1. alpha-cristobalite SiO₂ (101) surface, single silanol coverage 4.9 /nm², reaction O-SiHMe2* + O3 → O-SiMe2(OOOH)* (oxidant's insertion; following O-H* + SiH2Me2 → O-SiHMe2* + H2; the grafted Si is bonded to one O of the surface), surface cell area 1.63 nm²: r2SCAN+rVV10 length of the new Si-O bond in the product 1.71 Å, length of the new H-O bond in the product 0.97 Å